Computed values

| Formula | Space group | Case | Theory | Remark | Result |
|---|---|---|---|---|---|
| MgAgSe₂O₆ | C2/m, no. 12 | I-on-Se substitution, substituted fraction x = 1/6 | HSE03 | doubtful: the cell isn't fully relaxed | D(E) averaged from about 0.4 eV below to about 0.4 eV above E_F 0.071 states/eV per atom |
| TaNbW₂Co₁₂ intermetallic | Pmm2, no. 25 | - | TM | - | D(E) averaged from about 0.4 eV below to about 0.4 eV above E_F 0.768 states/eV per atom; spin polarisation near the Fermi level -11.65 %; maximum local spin moment 0.588 μ_B |
| Sc₁₀Sb₃As₅Se₂ | Pm, no. 6 | - | LDA | - | D(E) averaged from about 0.4 eV below to about 0.4 eV above E_F 0.310 states/eV per atom |
| Pd₄Cd₄Bi intermetallic | C2/m, no. 12 | - | PBEsol | - | cell volume per atom 17.8 A^3/atom |
| barium titanium ruthenium oxide Ba₂TiRuO₆ | P4/mmm, no. 123 | neutral O self-interstitial, 30-atom supercell, referenced to the pure elements | LDA | doubtful: it includes the strain energy of another functional's geometry | E_f 1.24 eV |
| silver copper titanium sulfide Ag₂CuTiS₄ | I-42m, no. 121 | vanadium-on-Ti substitution, substituted fraction x = 1/4 | PBEsol | - | D(E) averaged from about 0.4 eV below to about 0.4 eV above E_F 0.479 states/eV per atom |
| perovskite RbCaH₃ | - | - | PBEsol | - | average electron effective mass 0.48 mₑ |
| Fe₃Co₃Ni intermetallic | R3m, no. 160 | - | SevenNet-l3i5 (machine-learned potential) | - | K_0 198 GPa |
| potassium scandium sulfide KScS₂ | R-3m, no. 166 | (11-20) surface, 9.5 Å slab | PBEsol | - | ionization energy 4.46 eV |
| Co6NiCu5 | Pm | Mn substituting for Co (site 3 of 6), 1 in 12 | PBEsol | - | D(E) averaged from about 0.4 eV below to about 0.4 eV above E_F 1.037 states/eV per atom; spin polarisation near the Fermi level -55.95 %; total spin magnetic moment of the cell 21.43 μ_B; maximum local spin moment 2.728 μ_B |
| Au₁₅AgIn₄ intermetallic | P4/mmm, no. 123 | neutral In vacancy (site 2 of 2), supercell of 40 atoms | r²SCAN | - | mean radial shift ⟨Δr⟩ of the defect's first neighbours (negative if inward) -0.066 Å; largest host-atom relaxation distance 0.110 Å |
| Ga₃Al₃P₄As₂ | Cm, no. 8 | neutral P vacancy (site 2 of 4), 36-atom supercell, referenced to the pure elements | r²SCAN | - | E_f 4.47 eV |